DFT results

When RbTl$_2$InCl$_4$ in P2/m is calculated with r2SCAN+rVV10, the mean Bader charge (Rb) is 0.85 e, the mean Bader charge (Tl) is 0.72 e, the mean Bader charge (In) is 0.78 e and the mean Bader charge (Cl) is -0.77 e.
When EuMo$_6$S$_8$ in R$\bar{3}$ is calculated with DFT-r2SCAN, the formation energy is -1.06 eV per atom.
We ran DFT-HSE06 on CsUOSe$_2$ in P2$_1$/m and found that its computed band gap is 2.59 eV.
We ran r2SCAN with spin–orbit coupling on Tl$_3$VO$_4$ in Imm2 and found that its r2SCAN gap with the coupling is 2.67 eV.
When Ag$_2$Zn$_5$Ga$_5$ in C2/m is calculated with DFT-r2SCAN, the width of hyperbolic range is 0.00 eV and the mean interband ε2 from 800 to 2500 nm is 79.
We ran DFT-r2SCAN on Ca$_5$Ga$_2$Al$_3$Sn in P$\bar{6}$m2 and found that its electrons per atom (filled shells, Ga 4s) is 1.4, its band centre from the Fermi level (filled shells, Ga 4s) is -5.79 eV, its electrons per atom (filled shells, Ga 4p) is 3.0, its band centre from the Fermi level (filled shells, Ga 4p) is -2.03 eV, its electrons per atom (filled shells, Al 3p) is 2.5 and its band centre from the Fermi level (filled shells, Al 3p) is -3.16 eV.
We ran DFT-r2SCAN on NiAuZn$_3$ in P2$_1$/m and found that its permittivity at 633 nm (ε1) is -6.4 and its permittivity at 633 nm (ε2) is 18.
When Ag$_4$Cu$_3$F$_{10}$ in I4/mmm is calculated with DFT-HSE06, the computed band gap is 0.79 eV.
We ran DFT-r2SCAN on La$_2$Ag$_2$Zn$_{15}$ in R$\bar{3}$m and found that its electrons per atom (filled shells, Zn 3d) is 10 and its band centre from the Fermi level (filled shells, Zn 3d) is -7.58 eV.
When Ag$_3$Ga in Pmmn is calculated with DFT-r2SCAN, the permittivity at 633 nm (ε1) is -14 and the permittivity at 633 nm (ε2) is 8.5.
We ran r2SCAN+rVV10 on TaSb in P4/nmm and found that its reflectance (450 nm) is 51 %, its reflectance (550 nm) is 55 %, its reflectance (633 nm) is 53 % and its reflectance (650 nm) is 53 %.
We ran r2SCAN+U on BiMnNbO5 in P-1 and found that its sizes of spin moments (with spin-orbit coupling, Mn) is 4.19 μB.
We ran DFT-r2SCAN on Y$_2$CuZn$_7$ in P$\bar{4}$m2 and found that its electrons per atom (filled shells, Y 4d) is 2.6, its band centre from the Fermi level (filled shells, Y 4d) is -1.95 eV, its electrons per atom (filled shells, Cu 3d) is 9.8, its band centre from the Fermi level (filled shells, Cu 3d) is -3.00 eV, its electrons per atom (filled shells, Zn 3d) is 10 and its band centre from the Fermi level (filled shells, Zn 3d) is -7.42 eV.
We ran DFT-r2SCAN on BaYGa in P4/nmm and found that its electrons per atom (filled shells, Ba 5p) is 6.0, its band centre from the Fermi level (filled shells, Ba 5p) is -14.34 eV, its electrons per atom (filled shells, Y 4d) is 2.0, its band centre from the Fermi level (filled shells, Y 4d) is -1.54 eV, its electrons per atom (filled shells, Ga 4s) is 1.4 and its band centre from the Fermi level (filled shells, Ga 4s) is -5.80 eV.
We ran DFT-r2SCAN on Ba$_3$Ag$_2$Al$_7$ in R$\bar{3}$m and found that its reflectance (450 nm) is 56 %, its reflectance (550 nm) is 62 %, its reflectance (633 nm) is 59 % and its reflectance (650 nm) is 59 %.
We ran r2SCAN+rVV10 on BaAgBr3 in C2/m and found that its volume is 32.9 Å³ per atom.
We ran DFT-r2SCAN on YSc12Zr5 in C2/m and found that its formation energy is 0.06 eV per atom.
When PdRh3Te6 in R3 is calculated with DFT-r2SCAN, the states at the Fermi level per eV per atom of its element (Pd 4d) is 0.55, the states at the Fermi level per eV per atom of its element (Rh 4d) is 0.61, the states at the Fermi level per eV per atom of its element (Te 5s) is 0.062 and the states at the Fermi level per eV per atom of its element (Te 5p) is 0.50.
When Ba2HCl3 in Ibam is calculated with r2SCAN+rVV10, the volume is 26.8 Å³ per atom.
We ran DFT-r2SCAN on La$_3$RhGa in C2/m and found that its electrons per atom (filled shells, Ga 4s) is 1.2, its band centre from the Fermi level (filled shells, Ga 4s) is -6.02 eV, its electrons per atom (filled shells, Ga 4p) is 2.1 and its band centre from the Fermi level (filled shells, Ga 4p) is -1.62 eV.
We ran DFT-r2SCAN on Li$_2$Cd$_2$TeO$_6$ in C2/m and found that its distance to the next valence band is 0.24 eV.
We ran r2SCAN+U on La2ZnVO6 in P21/c and found that its formation energy is -3.07 eV per atom.
We ran DFT-r2SCAN on Ti$_3$ZnIn$_2$ in P4/mmm and found that its electrons per atom (filled shells, Ti 3d) is 3.0, its band centre from the Fermi level (filled shells, Ti 3d) is -1.52 eV, its electrons per atom (filled shells, Zn 3d) is 9.9, its band centre from the Fermi level (filled shells, Zn 3d) is -7.37 eV, its electrons per atom (filled shells, In 5s) is 1.1 and its band centre from the Fermi level (filled shells, In 5s) is -6.42 eV.
We ran DFT-r2SCAN on Co$_3$Ni$_5$ in Pmm2 and found that its elastic constant (C11) is 379 GPa, its elastic constant (C12) is 131 GPa, its elastic constant (C13) is 165 GPa, its elastic constant (C22) is 412 GPa, its elastic constant (C23) is 137 GPa and its elastic constant (C33) is 349 GPa.